Calculated properties

TiMn2Co5 [No. 139] by r2SCAN (remark: metallic, and in good metals electrons carry most of the heat) → bulk over shear modulus 1.54, longitudinal sound speed 5.91 km/s, transverse sound speed 3.48 km/s, mean sound speed 3.86 km/s, Debye temperature 502 K, minimum lattice thermal conductivity 1.4 W/(m K)
Ag4Au4Sb [No. 139] by r2SCAN (remark: metallic, and in good metals electrons carry most of the heat) → bulk over shear modulus 5.67, longitudinal sound speed 3.21 km/s, transverse sound speed 1.21 km/s, mean sound speed 1.38 km/s, Debye temperature 156 K, minimum lattice thermal conductivity 0.45 W/(m K)
LaNi2Sn [No. 51] by r2SCAN (remark: metallic, and in good metals electrons carry most of the heat) → bulk over shear modulus 3.14, longitudinal sound speed 3.74 km/s, transverse sound speed 1.77 km/s, mean sound speed 1.99 km/s, Debye temperature 219 K, minimum lattice thermal conductivity 0.55 W/(m K)
Y12Co6Pb [Im-3] by r2SCAN (remark: metallic, and in good metals electrons carry most of the heat) → bulk over shear modulus 1.58, longitudinal sound speed 4.16 km/s, transverse sound speed 2.44 km/s, mean sound speed 2.70 km/s, Debye temperature 278 K, minimum lattice thermal conductivity 0.60 W/(m K)
Ba4Mn3ScO12 [R-3m] by r²SCAN+U → bulk over shear modulus 2.00, longitudinal sound speed 5.93 km/s, transverse sound speed 3.24 km/s, mean sound speed 3.62 km/s, Debye temperature 455 K, minimum lattice thermal conductivity 1.2 W/(m K)
Fe3Sn7 [No. 229] by r2SCAN (remark: metallic, and in good metals electrons carry most of the heat) → bulk over shear modulus 2.21, longitudinal sound speed 3.46 km/s, transverse sound speed 1.83 km/s, mean sound speed 2.05 km/s, Debye temperature 221 K, minimum lattice thermal conductivity 0.52 W/(m K)
Fe6Al2B [No. 189] by r2SCAN (remark: metallic, and in good metals electrons carry most of the heat) → bulk over shear modulus 2.07, longitudinal sound speed 6.26 km/s, transverse sound speed 3.39 km/s, mean sound speed 3.79 km/s, Debye temperature 499 K, minimum lattice thermal conductivity 1.4 W/(m K)
ZnIn2Te3S [No. 1] by r²SCAN+rVV10 → bulk over shear modulus 1.86, longitudinal sound speed 3.23 km/s, transverse sound speed 1.81 km/s, mean sound speed 2.01 km/s, Debye temperature 191 K, minimum lattice thermal conductivity 0.39 W/(m K)
Ti6RhGe2 [No. 189] by r2SCAN (remark: metallic, and in good metals electrons carry most of the heat) → bulk over shear modulus 2.16, longitudinal sound speed 6.05 km/s, transverse sound speed 3.24 km/s, mean sound speed 3.61 km/s, Debye temperature 425 K, minimum lattice thermal conductivity 1.1 W/(m K)
ZrIrIn [No. 189] by r2SCAN (remark: metallic, and in good metals electrons carry most of the heat) → bulk over shear modulus 2.67, longitudinal sound speed 4.55 km/s, transverse sound speed 2.27 km/s, mean sound speed 2.55 km/s, Debye temperature 285 K, minimum lattice thermal conductivity 0.71 W/(m K)
NiMn2N2 [No. 139] by r2SCAN (remark: metallic, and in good metals electrons carry most of the heat) → bulk over shear modulus 1.71, longitudinal sound speed 6.88 km/s, transverse sound speed 3.94 km/s, mean sound speed 4.38 km/s, Debye temperature 611 K, minimum lattice thermal conductivity 1.8 W/(m K)
RuPt2Al4 [No. 166] by r2SCAN (remark: metallic, and in good metals electrons carry most of the heat) → bulk over shear modulus 1.90, longitudinal sound speed 5.70 km/s, transverse sound speed 3.17 km/s, mean sound speed 3.53 km/s, Debye temperature 425 K, minimum lattice thermal conductivity 1.1 W/(m K)